Calculated properties

Compound, Symmetry, Theory, Hole effective mass at 5° from the a axis [m0], m_h at 5° to the (001) plane normal [m0], b-axis hole effective mass [m0]
monoclinic C2H8MnN10, "P2_1, No. 4", r²SCAN+rVV10, 5.8, 11, 16